crystal; symmetry; method; remark; Pugh ratio (K/G); longitudinal sound velocity [km s⁻¹]; sound velocity vT (shear mode) [km s⁻¹]; Debye velocity [km s⁻¹]; θD [K]; κ_min [W/mK]
AsCuNaO4; P21/c, #14; DFT (r2SCAN); -; 2.01; 5.74; 3.14; 3.50; 456; 1.3
MoPd4V; Pmmm, #47; DFT (r2SCAN); metallic, and in good metals electrons carry most of the heat; 2.26; 5.53; 2.92; 3.26; 397; 1.1
KMoO7P2; P21/c, #14; r2SCAN+U; -; 1.50; 5.47; 3.25; 3.60; 443; 1.1
Cu3Te4Ti; P-43m, #215; r2SCAN+rVV10; metallic, and in good metals electrons carry most of the heat; 2.31; 2.99; 1.56; 1.75; 178; 0.40
Ca2CuO2F2; I4/mmm; DFT (r2SCAN); -; 1.96; 6.91; 3.81; 4.24; 546; 1.5
O4PbTe; C2/c, #15; DFT (r2SCAN); -; 1.45; 4.76; 2.85; 3.16; 395; 1.0
La2PdPt3Si4; P-4m2, #115; DFT (r2SCAN); metallic, and in good metals electrons carry most of the heat; 2.45; 4.83; 2.48; 2.78; 314; 0.78
Hf4TiZn5; P4/mmm, #123; DFT (r2SCAN); metallic, and in good metals electrons carry most of the heat; 2.25; 4.32; 2.28; 2.55; 294; 0.74
CaMg2Pd2; P4/mbm, #127; DFT (r2SCAN); metallic, and in good metals electrons carry most of the heat; 2.68; 4.46; 2.22; 2.50; 278; 0.69
AsBi5Ca8; I-4, #82; r2SCAN+rVV10; metallic, and in good metals electrons carry most of the heat; 2.22; 3.38; 1.79; 2.00; 191; 0.40
La2OSc2Si2; I4/mmm, #139; DFT (r2SCAN); metallic, and in good metals electrons carry most of the heat; 1.47; 5.71; 3.41; 3.77; 403; 0.90
MgGa2O4; P4122; DFT (r2SCAN); -; 1.95; 7.88; 4.35; 4.85; 668; 2.0
Ba6In5Mg; Cmmm, #65; DFT (r2SCAN); metallic, and in good metals electrons carry most of the heat; 1.62; 2.87; 1.67; 1.86; 162; 0.30
Co2Te2Y7; Imm2, #44; DFT (r2SCAN); metallic, and in good metals electrons carry most of the heat; 1.73; 4.30; 2.46; 2.73; 272; 0.57
Ag4CaY3; P4/mmm, #123; DFT (r2SCAN); metallic, and in good metals electrons carry most of the heat; 2.32; 3.89; 2.03; 2.28; 234; 0.53
MgZrN2; I41/amd; DFT (r2SCAN); -; 1.39; 8.63; 5.23; 5.78; 764; 2.1
BiCoO(AsO4); P-1; r2SCAN+U; -; 2.18; 4.12; 2.20; 2.46; 308; 0.84
AgAlS2; P3m1, #156; DFT (r2SCAN); -; 2.54; 5.34; 2.71; 3.04; 343; 0.86
Ca3Pd8Sr; R3m, #160; DFT (r2SCAN); metallic, and in good metals electrons carry most of the heat; 2.69; 4.44; 2.21; 2.48; 276; 0.69
rutile CrO2; -; r2SCAN+U; -; 2.05; 9.06; 4.93; 5.50; 773; 2.3
Pt5Ag; Cmmm; DFT (r2SCAN); metallic, and in good metals electrons carry most of the heat; 3.57; 4.10; 1.85; 2.09; 249; 0.70
Al6Cu4La; P-6m2, #187; DFT (r2SCAN); metallic, and in good metals electrons carry most of the heat; 1.63; 6.06; 3.52; 3.91; 463; 1.2
Mg2RuSi2; C2/m, #12; DFT (r2SCAN); metallic, and in good metals electrons carry most of the heat; 2.13; 6.35; 3.41; 3.81; 443; 1.1
F6ScW; R-3, #148; r2SCAN+U; -; 0.71; 2.70; 1.89; 2.05; 247; 0.59